Simulation summary

r2SCAN + dilute-defect thermodynamics gives Ti5Si3 [P6_3/mcm, hexagonal] (0.2 atomic percent excess titanium) (remark: this method missed its lab check on diffusion in compounds; uses lower magnetic states in which it wasn't relaxed) an effective activation energy for diffusion along c via the Ti antisite-vacancy pair at 300 °C (formation + migration) of 3.16 eV, a Q_eff for c-axis diffusion via divacancies at 300 °C, E_f + Em of 5.10 eV, an Ea,eff for Si_i-mediated diffusion along [001] at 300 °C (formation + migration) of 5.13 eV and an Ea,eff for Ti_i-mediated diffusion along [001] at 300 °C (formation + migration) of 2.71 eV.
r2SCAN + dilute-defect thermodynamics gives Al3Ti [I4/mmm, tetragonal] (TiAl3-type (D0_22), 0.2 at.% Al-rich) (remark: this method missed its lab check on diffusion in compounds; uses lower magnetic states in which it wasn't relaxed) an effective activation energy for diffusion along c via the Ti antisite-vacancy pair at 300 °C (formation + migration) of 7.01 eV.